Compound & Symmetry & Method & Mean Bader charge (Mg) [e] & Mean Bader charge (Au) [e] & Mean Bader charge (Ge) [e] \\
\hline
MgAuGe & F-43m & DFT (r2SCAN) & 1.62 & -1.54 & -0.08 \\